Simulation summary

With r2SCAN+rVV10, we obtain for a bilayer of GaSe-type Ga2SSe (S-Ga-Ga-Se from the bottom) on PtSe2 with its upper layer shifted 5/6 of the cell's long diagonal from AbC CaaC stacking (site letters ordered from the bottom, upper-case letters for anions, strained to a shared in-plane lattice, AbC AbbA configuration at 1/3) (remark: not checked against measurements) an energy relative to AbC AbbA stacking of 46.28 meV per unit cell, an interlayer distance between facing atomic planes of 3.559 Å and a ΔV (top vacuum − bottom vacuum) of 291.6 mV.

With LDA, we obtain for a bilayer of GaSe-type GaInS2 (S-Ga-In-S from the bottom) on HfSe2 in AbC BccB stacking (stacking order: bottom → top, anions: uppercase, in-plane lattices: strained to match) (remark: not checked against measurements) an energy relative to AbC AbbA stacking of 27.98 meV per unit cell, an interlayer distance between facing atomic planes of 3.048 Å, a ΔV (top vacuum − bottom vacuum) of -391.2 mV, a rigid-layer shear mode frequency of 10.8 1/cm and an interlayer breathing frequency ωLB in the rigid-layer model of 28.2 1/cm.

Calculations on a parallel bilayer of GaSe-type AlS on HfS2 with its upper layer shifted 5/12 of the cell's long diagonal from AbC CaaC stacking (sites lettered from the bottom, anions in capitals, strained to a common lattice, AbC AbbA is at 1/3) with r2SCAN+rVV10 (remark: not checked against measurements) yield an energy relative to AbC AbbA stacking of 8.46 meV per unit cell, an interlayer distance between facing atomic planes of 3.191 Å and a ΔV (top vacuum − bottom vacuum) of 76.9 mV.